Calculated properties

1. gaseous HfPhCl3, name: trichloro(phenyl)hafnium: binary-encounter-Bethe (BEB) theory on Hartree-Fock orbitals with an ωB97M-V threshold (remark: not checked against measurements; Hartree-Fock's electronic state may differ from DFT's) electron-impact ionization rate coefficient (Maxwellian electrons, kT = 2 eV) 5.6e-16 m³/s, electron-impact ionization rate coefficient (Maxwellian electrons, kT = 3 eV) 4.7e-15 m³/s, electron-impact ionization rate coefficient (Maxwellian electrons, kT = 5 eV) 3.1e-14 m³/s, electron-impact ionization rate coefficient (Maxwellian electrons, kT = 10 eV) 1.7e-13 m³/s
2. cubic Ta (space group Im-3m), substrate-free layer, 0.7 nm thick, parallel to the (110) plane, 3 atomic layers, with 6.5 O atoms/nm² adsorbed in an ordered layer on the top face, 300 K, current along [1-1-1], by projection on atomic spheres: DFT (r2SCAN) share of the ballistic conductance (on the adsorbed O) 2.4 %, share of the ballistic conductance (layer 1 from the top) 33.5 %, share of the ballistic conductance (layer 2 from the top) 25.2 %, share of the ballistic conductance (layer 3 from the top) 39.0 %